tetragonal NbP(001) contact on cubic Si(111) / r2SCAN+rVV10 with HSE06 band edges (remark: this method failed a lab check: a barrier's change between two metals on one substrate) / Schottky barrier height for electrons 0.244 eV / Schottky barrier height for holes 0.872 eV
film of rhombohedral Bi2Te3(0001) on cubic CeO2(111) / r2SCAN+rVV10 / separation work 0.309 J m⁻² / smallest cross-interface atomic separation 3.11 Å / interfacial dipole energy -0.0755 eV